Simulation summary

Pt2Al3 [P-3m1], orientation-averaged, single crystal, diffuse surface scattering (p = 0) | r2SCAN + a Boltzmann size-effect model (remark: not checked against measurements; its bulk resistivity comes from a calculation that missed its lab check) | square-wire resistivity at 295 K (5 nm wide) 44.8 μΩ cm | square-wire resistivity at 295 K (10 nm wide) 25.8 μΩ cm | square-wire resistivity at 295 K (20 nm wide) 16.1 μΩ cm | square-wire resistivity at 295 K (50 nm wide) 10.1 μΩ cm
Ti2Rh [I4/mmm], single-crystalline, (001) top surface, in-plane current with I ⟂ [100], specularity parameter p = 0 at all surfaces | r2SCAN + a Boltzmann size-effect model (remark: not checked against measurements; its bulk resistivity comes from a calculation that missed its lab check) | square-wire resistivity at 295 K (5 nm wide) 38.0 μΩ cm | square-wire resistivity at 295 K (10 nm wide) 22.8 μΩ cm | square-wire resistivity at 295 K (20 nm wide) 15.2 μΩ cm
Pd2In3 [P-3m1], averaged over orientations, single crystal with fully diffuse surfaces | RPBE + a Boltzmann size-effect model (remark: not checked against measurements; its bulk resistivity comes from a calculation that missed its lab check) | square-wire resistivity at 295 K (5 nm wide) 45.6 μΩ cm | square-wire resistivity at 295 K (10 nm wide) 29.4 μΩ cm | square-wire resistivity at 295 K (20 nm wide) 21.2 μΩ cm | square-wire resistivity at 295 K (50 nm wide) 16.4 μΩ cm
6R-CaSi2 [R-3m], (11-20) top surface, current in that plane and perpendicular to [1-100], single crystal with fully diffuse surfaces | r2SCAN + a Boltzmann size-effect model (remark: not checked against measurements; its bulk resistivity comes from a calculation that missed its lab check) | square-wire resistivity at 295 K (5 nm wide) 83.9 μΩ cm | square-wire resistivity at 295 K (10 nm wide) 57.6 μΩ cm | square-wire resistivity at 295 K (20 nm wide) 43.1 μΩ cm
ThCr2Si2-type YIr2Si2, single-crystalline, (110) top surface, in-plane current with I ⟂ [1-11], specularity parameter p = 0 at all surfaces | r2SCAN + a Boltzmann size-effect model (remark: not checked against measurements; its bulk resistivity comes from a calculation that missed its lab check) | square-wire resistivity at 295 K (5 nm wide) 59.3 μΩ cm | square-wire resistivity at 295 K (10 nm wide) 40.6 μΩ cm | square-wire resistivity at 295 K (20 nm wide) 30.8 μΩ cm
LaPd [Cmcm], (111) top surface, current in that plane and perpendicular to [1-10], single crystal with fully diffuse surfaces | r2SCAN + a Boltzmann size-effect model (remark: not checked against measurements; its bulk resistivity comes from a calculation that missed its lab check) | square-wire resistivity at 295 K (5 nm wide) 42.6 μΩ cm | square-wire resistivity at 295 K (10 nm wide) 30.9 μΩ cm | square-wire resistivity at 295 K (20 nm wide) 25.1 μΩ cm
Al3Ni [Pnma], averaged over orientations, single crystal with fully diffuse surfaces | r2SCAN + a Boltzmann size-effect model (remark: not checked against measurements; its bulk resistivity comes from a calculation that missed its lab check) | square-wire resistivity at 295 K (5 nm wide) 45.8 μΩ cm | square-wire resistivity at 295 K (10 nm wide) 29.8 μΩ cm | square-wire resistivity at 295 K (20 nm wide) 21.6 μΩ cm | square-wire resistivity at 295 K (50 nm wide) 16.7 μΩ cm
ScRu3C [Pm-3m], (001) top surface, current in that plane and perpendicular to [100], single crystal with fully diffuse surfaces | r2SCAN + a Boltzmann size-effect model (remark: not checked against measurements; its bulk resistivity comes from a calculation that missed its lab check) | square-wire resistivity at 295 K (5 nm wide) 47.6 μΩ cm | square-wire resistivity at 295 K (10 nm wide) 30.0 μΩ cm | square-wire resistivity at 295 K (20 nm wide) 21.2 μΩ cm
Ta2Be [I4/mcm], orientation-averaged, single crystal, diffuse surface scattering (p = 0) | RPBE + a Boltzmann size-effect model (remark: not checked against measurements; its bulk resistivity comes from a calculation that missed its lab check) | square-wire resistivity at 295 K (5 nm wide) 59.4 μΩ cm | square-wire resistivity at 295 K (10 nm wide) 46.4 μΩ cm | square-wire resistivity at 295 K (20 nm wide) 40.2 μΩ cm | square-wire resistivity at 295 K (50 nm wide) 36.7 μΩ cm
Y2Rh3Ge [R-3m], orientation-averaged, single crystal, diffuse surface scattering (p = 0) | r2SCAN with spin–orbit coupling + a Boltzmann size-effect model (remark: not checked against measurements; its bulk resistivity comes from a calculation that missed its lab check) | square-wire resistivity at 295 K (5 nm wide) 67.5 μΩ cm | square-wire resistivity at 295 K (10 nm wide) 49.7 μΩ cm | square-wire resistivity at 295 K (20 nm wide) 40.8 μΩ cm | square-wire resistivity at 295 K (50 nm wide) 35.8 μΩ cm
half-Heusler MgPdSb [F-43m], averaged over orientations, single crystal with fully diffuse surfaces | r2SCAN + a Boltzmann size-effect model (remark: not checked against measurements; its bulk resistivity comes from a calculation that missed its lab check) | square-wire resistivity at 295 K (5 nm wide) 32.6 μΩ cm | square-wire resistivity at 295 K (10 nm wide) 21.3 μΩ cm | square-wire resistivity at 295 K (20 nm wide) 15.6 μΩ cm | square-wire resistivity at 295 K (50 nm wide) 12.2 μΩ cm
LuNi2Ge2 [I4/mmm], single-crystalline, (101) top surface, in-plane current with I ⟂ [010], specularity parameter p = 0 at all surfaces | r2SCAN + a Boltzmann size-effect model (remark: not checked against measurements; its bulk resistivity comes from a calculation that missed its lab check) | square-wire resistivity at 295 K (5 nm wide) 33.4 μΩ cm | square-wire resistivity at 295 K (10 nm wide) 25.4 μΩ cm | square-wire resistivity at 295 K (20 nm wide) 21.5 μΩ cm
Hf2PbC MAX phase, orientation-averaged, single crystal, diffuse surface scattering (p = 0) | PBEsol + a Boltzmann size-effect model (remark: not checked against measurements; its bulk resistivity comes from a calculation that missed its lab check) | square-wire resistivity at 295 K (5 nm wide) 62.5 μΩ cm | square-wire resistivity at 295 K (10 nm wide) 42.0 μΩ cm | square-wire resistivity at 295 K (20 nm wide) 31.7 μΩ cm | square-wire resistivity at 295 K (50 nm wide) 25.8 μΩ cm
Ti2AlN [P6_3/mmc], (0001) single crystal, transport along [11-20], fully diffuse surface scattering (p = 0) | r2SCAN + a Boltzmann size-effect model (remark: not checked against measurements; its bulk resistivity comes from a calculation that missed its lab check) | square-wire resistivity at 295 K (5 nm wide) 36.4 μΩ cm | square-wire resistivity at 295 K (10 nm wide) 25.9 μΩ cm | square-wire resistivity at 295 K (20 nm wide) 20.6 μΩ cm
YMgCu4 [F-43m], (001) top surface, current along [110], single crystal with fully diffuse surfaces | r2SCAN + a Boltzmann size-effect model (remark: not checked against measurements; its bulk resistivity comes from a calculation that missed its lab check) | square-wire resistivity at 295 K (5 nm wide) 37.3 μΩ cm | square-wire resistivity at 295 K (10 nm wide) 25.1 μΩ cm | square-wire resistivity at 295 K (20 nm wide) 19.1 μΩ cm
B2 ScRu, orientation-averaged, single crystal, diffuse surface scattering (p = 0) | r2SCAN with spin–orbit coupling + a Boltzmann size-effect model (remark: not checked against measurements; its bulk resistivity comes from a calculation that missed its lab check) | square-wire resistivity at 295 K (5 nm wide) 21.6 μΩ cm | square-wire resistivity at 295 K (10 nm wide) 14.2 μΩ cm | square-wire resistivity at 295 K (20 nm wide) 10.5 μΩ cm | square-wire resistivity at 295 K (50 nm wide) 8.36 μΩ cm
Ca2Pd3Ge [R-3m], averaged over orientations, single crystal with fully diffuse surfaces | r2SCAN with spin–orbit coupling + a Boltzmann size-effect model (remark: not checked against measurements; its bulk resistivity comes from a calculation that missed its lab check) | square-wire resistivity at 295 K (5 nm wide) 61.7 μΩ cm | square-wire resistivity at 295 K (10 nm wide) 38.3 μΩ cm | square-wire resistivity at 295 K (20 nm wide) 26.4 μΩ cm | square-wire resistivity at 295 K (50 nm wide) 19.2 μΩ cm
HfNi2Si2 [I4/mmm], orientation-averaged, single crystal, diffuse surface scattering (p = 0) | r2SCAN + a Boltzmann size-effect model (remark: not checked against measurements; its bulk resistivity comes from a calculation that missed its lab check) | square-wire resistivity at 295 K (5 nm wide) 33.6 μΩ cm | square-wire resistivity at 295 K (10 nm wide) 23.1 μΩ cm | square-wire resistivity at 295 K (20 nm wide) 17.9 μΩ cm | square-wire resistivity at 295 K (50 nm wide) 14.8 μΩ cm
V3B2 [P4/mbm], orientation-averaged, single crystal, diffuse surface scattering (p = 0) | RPBE + a Boltzmann size-effect model (remark: not checked against measurements; its bulk resistivity comes from a calculation that missed its lab check) | square-wire resistivity at 295 K (5 nm wide) 40.2 μΩ cm | square-wire resistivity at 295 K (10 nm wide) 25.5 μΩ cm | square-wire resistivity at 295 K (20 nm wide) 17.9 μΩ cm | square-wire resistivity at 295 K (50 nm wide) 13.5 μΩ cm
NbS [P-6m2], orientation-averaged, single crystal, diffuse surface scattering (p = 0) | RPBE + a Boltzmann size-effect model (remark: not checked against measurements; its bulk resistivity comes from a calculation that missed its lab check) | square-wire resistivity at 295 K (5 nm wide) 38.0 μΩ cm | square-wire resistivity at 295 K (10 nm wide) 29.3 μΩ cm | square-wire resistivity at 295 K (20 nm wide) 25.2 μΩ cm | square-wire resistivity at 295 K (50 nm wide) 22.9 μΩ cm
anti-rutile Ti2N, (111) single crystal, transport along [10-1], fully diffuse surface scattering (p = 0) | r2SCAN + a Boltzmann size-effect model (remark: not checked against measurements; its bulk resistivity comes from a calculation that missed its lab check) | square-wire resistivity at 295 K (5 nm wide) 66.8 μΩ cm | square-wire resistivity at 295 K (10 nm wide) 48.0 μΩ cm | square-wire resistivity at 295 K (20 nm wide) 38.9 μΩ cm
Ti2PbC MAX phase, single-crystalline, (11-20) top surface, in-plane current with I ⟂ [1-100], specularity parameter p = 0 at all surfaces | r2SCAN + a Boltzmann size-effect model (remark: not checked against measurements; its bulk resistivity comes from a calculation that missed its lab check) | square-wire resistivity at 295 K (5 nm wide) 116 μΩ cm | square-wire resistivity at 295 K (10 nm wide) 87.9 μΩ cm | square-wire resistivity at 295 K (20 nm wide) 72.5 μΩ cm
L10 TiGa [P4/mmm], averaged over orientations, single crystal with fully diffuse surfaces | PBEsol + a Boltzmann size-effect model (remark: not checked against measurements; its bulk resistivity comes from a calculation that missed its lab check) | square-wire resistivity at 295 K (5 nm wide) 37.6 μΩ cm | square-wire resistivity at 295 K (10 nm wide) 27.0 μΩ cm | square-wire resistivity at 295 K (20 nm wide) 21.7 μΩ cm | square-wire resistivity at 295 K (50 nm wide) 18.7 μΩ cm
Re2C [P6_3/mmc], (10-11) single crystal, transport along [-12-10], fully diffuse surface scattering (p = 0) | r2SCAN + a Boltzmann size-effect model (remark: not checked against measurements; its bulk resistivity comes from a calculation that missed its lab check) | square-wire resistivity at 295 K (5 nm wide) 42.4 μΩ cm | square-wire resistivity at 295 K (10 nm wide) 26.5 μΩ cm | square-wire resistivity at 295 K (20 nm wide) 18.5 μΩ cm
D022-TiGa3, single-crystalline, (101) top surface, in-plane current with I ⟂ [010], specularity parameter p = 0 at all surfaces | r2SCAN + a Boltzmann size-effect model (remark: not checked against measurements; its bulk resistivity comes from a calculation that missed its lab check) | square-wire resistivity at 295 K (5 nm wide) 41.8 μΩ cm | square-wire resistivity at 295 K (10 nm wide) 26.9 μΩ cm | square-wire resistivity at 295 K (20 nm wide) 19.4 μΩ cm
B19 MoPt, orientation-averaged, single crystal, diffuse surface scattering (p = 0) | PBEsol + a Boltzmann size-effect model (remark: not checked against measurements; its bulk resistivity comes from a calculation that missed its lab check) | square-wire resistivity at 295 K (5 nm wide) 47.2 μΩ cm | square-wire resistivity at 295 K (10 nm wide) 35.1 μΩ cm | square-wire resistivity at 295 K (20 nm wide) 29.0 μΩ cm | square-wire resistivity at 295 K (50 nm wide) 25.5 μΩ cm
Cu2Cd Laves phase [P6_3/mmc], (10-10) single crystal, transport along [-12-10], fully diffuse surface scattering (p = 0) | r2SCAN + a Boltzmann size-effect model (remark: not checked against measurements; its bulk resistivity comes from a calculation that missed its lab check) | square-wire resistivity at 295 K (5 nm wide) 18.5 μΩ cm | square-wire resistivity at 295 K (10 nm wide) 12.7 μΩ cm | square-wire resistivity at 295 K (20 nm wide) 9.63 μΩ cm
tetragonal YC2 [I4/mmm], (100) top surface, current along [010], single crystal with fully diffuse surfaces | r2SCAN + a Boltzmann size-effect model (remark: not checked against measurements; its bulk resistivity comes from a calculation that missed its lab check) | square-wire resistivity at 295 K (5 nm wide) 48.9 μΩ cm | square-wire resistivity at 295 K (10 nm wide) 32.5 μΩ cm | square-wire resistivity at 295 K (20 nm wide) 24.5 μΩ cm
Pt2Mo-type VNi2, (001) single crystal, transport along [100], fully diffuse surface scattering (p = 0) | r2SCAN + a Boltzmann size-effect model (remark: not checked against measurements; its bulk resistivity comes from a calculation that missed its lab check) | square-wire resistivity at 295 K (5 nm wide) 15.7 μΩ cm | square-wire resistivity at 295 K (10 nm wide) 12.3 μΩ cm | square-wire resistivity at 295 K (20 nm wide) 10.7 μΩ cm
Cu3Al [Pmmn], averaged over orientations, single crystal with fully diffuse surfaces, with the a axis shorter than b | PBEsol + a Boltzmann size-effect model (remark: not checked against measurements; its bulk resistivity comes from a calculation that missed its lab check) | square-wire resistivity at 295 K (5 nm wide) 19.7 μΩ cm | square-wire resistivity at 295 K (10 nm wide) 12.3 μΩ cm | square-wire resistivity at 295 K (20 nm wide) 8.39 μΩ cm | square-wire resistivity at 295 K (50 nm wide) 6.03 μΩ cm
B2 MgAu [Pm-3m], single-crystalline, (001) top surface, in-plane current with I ⟂ [100], specularity parameter p = 0 at all surfaces | r2SCAN + a Boltzmann size-effect model (remark: not checked against measurements; its bulk resistivity comes from a calculation that missed its lab check) | square-wire resistivity at 295 K (5 nm wide) 19.5 μΩ cm | square-wire resistivity at 295 K (10 nm wide) 12.9 μΩ cm | square-wire resistivity at 295 K (20 nm wide) 9.40 μΩ cm
MgNiGe [Pnma], (101) top surface, current along [010], single crystal with fully diffuse surfaces | r2SCAN + a Boltzmann size-effect model (remark: not checked against measurements; its bulk resistivity comes from a calculation that missed its lab check) | square-wire resistivity at 295 K (5 nm wide) 30.4 μΩ cm | square-wire resistivity at 295 K (10 nm wide) 21.5 μΩ cm | square-wire resistivity at 295 K (20 nm wide) 16.9 μΩ cm